Simulation summary

1. Si in Fd-3m, ordered alloy with As on 1 of 8 Si sites, neutral Si7As cell of symmetry P-43m, in tension along [111], other stresses relaxed: PBEsol (remark: not checked against measurements; earlier instabilities weren't tested) ideal tensile strength σ_ideal at the first Cauchy stress maximum 15.0 GPa, nominal tensile strain at the stress maximum 22.5 %, change in ideal tensile strength relative to the pure host -25.6 %
2. Si substituting for Mo at the Σ5 (310)[001] symmetric tilt grain boundary in bcc Mo, one Si atom per 0.31 nm² of boundary, pulled along its normal at 0 K with the lateral lattice held, 52-site bicrystal 5.2 Å across at its narrowest with boundaries 13 Å apart: RPBE (remark: not checked against measurements; usually a few % past an instability) theoretical strength σth (maximum normal stress in tension) 25.5 GPa